Relaxed structures from a DFT study of P at the Σ11 (113)[1-10] symmetric tilt grain boundary in bcc Mo

They can include metastable forms and reference structures, such as a clean host or a free molecule. Learned potentials proposed many of the starting structures, and made any amorphous part.

A bicrystal and its third vector (Mo167P), relaxed in r2SCAN:
168
Lattice="6.6838 7.3892 0.0021 -6.6838 7.3892 0.0021 0 0.0077 27.0959" pbc="T T T"
Mo -1.113 4.397 0.204
Mo 3.343 4.396 0.201
Mo -5.566 7.184 0.159
Mo -1.115 7.185 0.161
Mo 3.343 7.182 0.159
Mo 1.116 11.786 0.204
Mo -1.113 1.756 0.406
Mo -3.341 9.146 0.404
Mo 1.116 9.145 0.408
Mo -3.341 6.433 1.465
Mo 1.114 6.435 1.466
Mo 5.572 6.435 1.464
Mo -3.341 3.723 1.669
Mo 1.116 3.722 1.67
Mo -1.113 11.111 1.67
Mo -5.567 8.525 2.293
Mo -1.114 8.525 2.291
Mo 3.343 8.527 2.288
Mo -1.113 5.727 2.754
Mo 3.343 5.726 2.751
Mo 1.115 13.116 2.754
Mo -1.112 3.087 3.087
Mo -3.341 10.475 3.091
Mo 1.114 10.476 3.089
Mo -3.341 7.801 3.666
Mo 1.115 7.803 3.659
Mo 5.572 7.803 3.659
Mo -3.341 5.06 4.146
Mo 1.116 5.06 4.148
Mo -1.113 12.45 4.148
Mo 1.116 2.42 4.577
Mo -1.114 9.809 4.577
Mo 3.343 9.808 4.575
Mo -5.569 7.102 5.078
Mo -1.112 7.102 5.08
Mo 3.343 7.104 5.075
Mo -1.114 4.419 5.555
Mo 3.343 4.419 5.551
Mo 1.117 11.809 5.555
Mo -1.112 1.753 5.998
Mo -3.341 9.14 6.007
Mo 1.115 9.142 6
Mo -3.341 6.446 6.494
Mo 1.115 6.446 6.487
Mo 5.572 6.446 6.484
Mo -3.341 3.759 6.971
Mo 1.117 3.754 6.974
Mo -1.114 11.144 6.974
Mo -5.568 8.459 7.456
Mo -1.113 8.459 7.454
Mo 3.343 8.461 7.451
Mo -1.117 5.759 7.945
Mo 3.343 5.76 7.935
Mo 1.12 13.149 7.945
Mo -1.115 3.091 8.391
Mo -3.341 10.477 8.404
Mo 1.118 10.481 8.393
Mo 1.112 7.807 8.849
Mo 5.575 7.807 8.849
Mo -3.341 7.795 8.865
Mo -3.341 5.085 9.369
Mo 1.112 5.085 9.354
Mo -1.11 12.474 9.354
Mo 1.114 2.458 9.815
Mo -1.111 9.847 9.815
Mo 3.343 9.858 9.798
Mo -5.553 7.089 10.261
Mo -1.128 7.089 10.264
Mo 3.343 7.097 10.252
Mo -1.123 4.439 10.885
Mo 3.343 4.433 10.882
Mo 1.125 11.828 10.885
Mo -1.102 1.78 11.178
Mo -3.341 9.169 11.193
Mo 1.104 9.169 11.18
Mo 1.116 6.367 11.595
Mo 5.57 6.367 11.593
Mo -3.341 6.405 11.748
Mo -3.341 3.789 12.286
Mo 1.115 3.792 12.294
Mo -1.112 11.181 12.294
Mo 3.343 8.444 12.447
Mo -5.528 8.415 12.458
Mo -1.153 8.415 12.456
Mo -1.102 3.033 13.743
Mo 1.109 7.637 13.713
Mo 5.578 7.637 13.713
P -3.341 7.816 13.727
Mo -3.341 10.386 13.747
Mo 1.105 10.422 13.745
Mo -1.193 5.685 13.918
Mo 3.343 5.661 13.866
Mo 1.195 13.074 13.918
Mo -5.541 8.367 15.004
Mo -1.14 8.367 15.002
Mo 3.343 8.386 15.006
Mo 1.111 3.725 15.197
Mo -1.109 11.114 15.197
Mo 3.343 11.082 15.203
Mo -3.341 6.311 15.671
Mo 1.112 6.294 15.826
Mo 5.575 6.294 15.824
Mo -1.103 1.698 16.285
Mo -3.341 9.079 16.264
Mo 1.106 9.087 16.287
Mo -1.124 4.347 16.613
Mo 3.343 4.35 16.606
Mo 1.127 11.737 16.613
Mo -5.557 7.004 17.177
Mo -1.124 7.004 17.179
Mo 3.343 7.014 17.187
Mo 1.114 2.371 17.661
Mo -1.111 9.76 17.661
Mo 3.343 9.762 17.684
Mo -3.341 5 18.092
Mo 1.112 5.005 18.104
Mo -1.109 12.394 18.104
Mo -3.341 7.707 18.592
Mo 1.109 7.715 18.605
Mo 5.577 7.715 18.605
Mo -1.116 3.009 19.073
Mo -3.341 10.392 19.063
Mo 1.119 10.398 19.075
Mo -1.118 5.675 19.516
Mo 3.343 5.677 19.52
Mo 1.12 13.064 19.516
Mo -5.567 8.369 20.007
Mo -1.114 8.369 20.005
Mo 3.343 8.371 20.012
Mo 1.117 3.672 20.491
Mo -1.115 11.061 20.491
Mo 3.343 11.066 20.499
Mo -3.341 6.355 20.963
Mo 1.114 6.356 20.974
Mo 5.572 6.356 20.972
Mo -1.112 1.669 21.458
Mo -3.341 9.057 21.458
Mo 1.115 9.059 21.46
Mo -1.113 4.336 21.913
Mo 3.343 4.335 21.91
Mo 1.116 11.726 21.913
Mo -5.568 7.01 22.369
Mo -1.113 7.01 22.371
Mo 3.343 7.01 22.373
Mo 1.117 2.341 22.88
Mo -1.114 9.73 22.88
Mo 3.343 9.73 22.885
Mo -3.341 4.968 23.331
Mo 1.115 4.967 23.331
Mo -1.113 12.356 23.331
Mo -3.341 7.72 23.777
Mo 1.114 7.723 23.78
Mo 5.572 7.723 23.78
Mo -1.112 3.004 24.416
Mo -3.341 10.392 24.418
Mo 1.115 10.393 24.418
Mo -1.112 5.647 24.714
Mo 3.343 5.648 24.71
Mo 1.114 13.037 24.714
Mo -5.567 8.458 25.124
Mo -1.114 8.458 25.122
Mo 3.343 8.458 25.125
Mo 1.116 3.648 25.839
Mo -1.113 11.038 25.839
Mo 3.343 11.036 25.84
Mo -3.341 6.385 25.981
Mo 1.115 6.387 25.983
Mo 5.571 6.387 25.981
